First-principles data

Compound & Symmetry & Case & Theory & Remark & Result \\
\hline
cubic platinum dialuminide (PtAl$_2$) & Fm-3m & Na at the Al position (Na$_\text{Al}$) & RPBE on r2SCAN geometries & not checked against measurements & defect formation energy of dissolved Na, chemical potentials fixed by bulk Na and bulk Al 1.87 eV \\
the reaction AlH2I* → AlH2* + I* on Al-terminated Ni2Al3(10-11) & - & - & r2SCAN+rVV10//rev-vdW-DF2 & this method puts whole depositions too far uphill & surface reaction energy ΔE, each adsorbate in its own cell -0.28 eV \\
La+P co-substituted HfO$_2$ with the tetragonal P42/nmc structure (cation-site fractions: 3.12% La, 3.12% P) & - & fully relaxed, single Hf$_{30}$LaPO$_{64}$ SQS & r2SCAN+rVV10 & the tetragonal cell is distorted, and is tetragonal only on average & effective coordination number of La 7.8; mean bond distance of La to its bonded neighbours 2.411 Å; effective coordination number of Hf 6.5; mean bond distance of Hf to its bonded neighbours 2.128 Å; effective coordination number of P 4.0; mean bond distance of P to its bonded neighbours 1.559 Å \\
monoclinic hafnium oxide & P2$_1$/c & Co at the Hf position (Co$_\text{Hf}$), q = -2, spin state 2S = 3 & HSE06 (partly with r2SCAN force constants) + T-matrix & not checked against measurements; the defect's scattering is probably a little low; a charged defect's resonance can depend on the cell's size; leaves out scattering by the defect's spin or reorientation; the host's anharmonic force constants fit less well than usual & lowest phonon scattering resonance frequency (sharp or broad) from phase-shift analysis 4.3 THz \\
Mo(C$_6$H$_6$)$_2$(a) → Mo(C$_6$H$_6$)(a) + C$_6$H$_6$(a) on the molybdenum (110) surface & - & - & harmonic transition-state theory on r2SCAN+rVV10//rev-vdW-DF2 & the same calculation in rev-vdW-DF2 missed its lab check on barriers; an adsorbate's ring lies on the surface, and has nearly left its metal; the path may rise further; only an estimate, as no saddle converged & log10 of the backward rate constant in site⁻¹ s⁻¹ at 300 °C and unit coverages -20.2 \\
Cl-substituted GaN (P63mc, N-site dopant fraction 2.78%, dopant concentration 1.2×10²¹ cm⁻³) & - & periodically repeated neutral dopants, lattice constants fixed at the undoped r2SCAN values, no SOC & LAK on r2SCAN geometries & not checked against measurements & dopant-induced VB edge shift (host-core reference) -0.081 eV; unfolded weight at the valence band edge E$_v$ 93 %; fraction of the valence band edge state on chlorine 0.3 %; E$_C$(doped) − E$_C$(undoped) with the host cores aligned -0.144 eV; remaining spectral weight at the bottom of the conduction band 97 %; Cl character at the bottom of the conduction band 0.7 % \\
zircon-type hafnium silicate & - & Sb at the Hf position (Sb$_\text{Hf}$), total magnetization (μB): 1 for q = 0, 0 for q = -1 & HSE06 & one charge is never the lowest (negative U); such values missed their lab check & FWHM at 0 K of the luminescence from electron capture by a centre of charge 0 0.66 eV; emission bandwidth at 0 K for hole capture by a center of charge -1 0.60 eV \\
regular Si-N bond near the interface of nitrided SiO$_2$ on the polar faces of 4H-SiC & - & 0.3 Å into the amorphous SiO2 from interface 1, the Si face, (0001), of 4H-SiC against nitrided SiO2, total charge 0, reaction: Si-N + NH3 → Si-NH2 + H-N & r2SCAN & one path at one site in one model; more than one step, with one saddle converged; not checked against measurements & apparent reaction barrier measured from the isolated neutral site and gaseous NH$_3$ 3.14 eV \\
monoclinic HfO$_2$(010) slab contacted on both sides by TiN(001) & - & added O atom (bonded to 5 Ti at 2.09 to 2.22 Å; 2.3 Å into the electrode from the electrode's outer plane) at interstitial O (2.3 Å into the electrode from the electrode's outer plane) in a stack & r2SCAN ΔSCF & atoms' shifts narrowly missed their lab check; one small model of the interface; the stack has a lower, rebuilt form; includes a wider rearrangement of the stack; atoms move off their sites; the shift's zero is unsure by a few tenths of an eV; includes this model's interface dipole & oxygen 1s core-electron binding energy relative to its average between 3 and 5.5 Å from the metal in defect-free monoclinic HfO$_2$(010) -0.37 eV \\
In at the Σ27 (115)[1-10] symmetric tilt grain boundary in fcc Cu & - & one solute atom per 1.00 nm² & r2SCAN & only its sign was checked against measurements & Rice-Wang strengthening energy per solute atom (positive = strengthening, negative = embrittling), solute in its most stable site on either fracture surface -0.72 eV; change in work of separation per unit area (solute at its most stable site on either fracture surface) -0.12 J/m^2 \\
one boron atom introduced into the amorphous WN structure & - & in a single cell, at the maximum saddle of the easiest endless path, nearby N 1.43, W 2.11, W 2.43, W 2.55, W 2.59, W 2.69 Å, excluding zero-point vibrations & RPBE on rescaled r2SCAN geometries & not checked against measurements; a most stable site has a host atom moved to another place, and a lower one may have been missed; one hop may have a higher saddle; an unconverged hop may be higher; for H in metallic glasses such barriers are mostly above the measured ones; a learned potential made the glass & E$_a$,diff 3.22 eV \\
second transition state in the aqueous cleavage of the Si-N bond of Si(NH2)2-NH in the ring Si(NH2)2NH(SiH2NH)3 (a cluster model of silicon nitride) by H3PO4 & - & 3 further explicit waters, etchant at 1 mol/L, associative path; at this point: H transfer & ωB97M-V/SMD//B3LYP-D4 & - & Wiberg bond order (WBO) of the silicon–nitrogen bond to the leaving group 0.62; IAO charge on the central Si atom 1.71 e; IAO-derived partial atomic charge on the N being displaced -1.09 e \\